Computed values

Within rev-vdW-DF2, the reaction Rh(acac)(CO)* → Rh(acac)* + CO* on Rh(211) (acac: acetylacetonate) is found to have a dTS(Rh-C), breaking bond of 2.21 angstrom, a modulus of the imaginary harmonic frequency of the transition structure on a rigid slab of 65 cm-1, a net adsorbate charge at the transition state from Bader analysis of -0.44 e and a ZPE correction to Ea,fwd of -0.01 eV.